First-principles data

[r²SCAN-D4/SMD//B3LYP-D4 with no outer waters] aqueous conversion of [RuOF4(OH)]⁻ (octahedral, singlet) to [RuOF4(OH)]⁻ (octahedral, triplet) (remark: not checked against measurements): standard Gibbs energy difference (products − reactants) at 25 °C = -4.7 kJ/mol